Calculated properties

Task: estimate the scalar-relativistic PBE0 result for an isolated neutral Ti–Os atom pair (ΔE = E_pair − ΣE_atom, lowest electronic state identified) (remark: not checked against measurements).
Answer: interaction energy (0.3 Å apart) 9364.0 eV, interaction energy (0.35 Å apart) 6257.2 eV, interaction energy (0.4 Å apart) 4276.6 eV, interaction energy (0.45 Å apart) 2992.0 eV, interaction energy (0.5 Å apart) 2148.6 eV and interaction energy (0.6 Å apart) 1176.9 eV

Q: What does optB88-vdW//r2SCAN+rVV10 give for the reaction Hf(NEtMe)4 → Hf(NEtMe)3* + NEtMe* (Hf(NEtMe)4 = tetrakis(ethylmethylamido)hafnium) on amorphous Al2O3 with 7.2 OH per nm² (2.22 nm² cell) (remark: r2SCAN+rVV10 missed its lab check on barriers; one patch of a glass that a learned potential made; the slab has a lower form)?
A: The transition-state energy (relative to the separated reactants) is -0.94 eV.

Q: What does ωB97M-V//r2SCAN+rVV10 give for the ligand transfer F* + HCOOH → HCOO* + HF, which hands HCOO to a top Zn atom (originally bonded to 4 F and 1 O) on fluorinated wurtzite ZnO(10-10) with 11.9 F/nm² (surface unit cell of 1.34 nm²) (remark: r2SCAN+rVV10 missed its lab check on barriers; a lower path may exist; the surface is metastable, as it has a lower form)?
A: The activation barrier (from the adsorbed state) is 0.61 eV, the transition-state energy (relative to the separated reactants) is -0.51 eV, the reverse barrier (from the adsorbed products) is 0.10 eV and the overall barrier (largest rise from any state to a later one, desorption included) is 0.97 eV.

Task: estimate the DD-PBE0 on HSE06 geometries result for Fe on Ga's site next to a vacancy of N in wurtzite GaN in P63mc (charge +2, spin 2, about Cs symmetry, nucleus: N with 3 Ga at 1.92 to 1.96 Å and 1 Fe at 1.93 Å, 1.93 Å from the atom with the most spin).
Answer: isotropic ¹⁴N hyperfine coupling a 3.37 MHz, axial ¹⁴N hyperfine coupling b (A∥ = a + 2b) 0.74 MHz, quadrupole coupling eQVzz/h of ¹⁴N -0.84 MHz and net spin on the atom (in its Voronoi cell) 0.131 electrons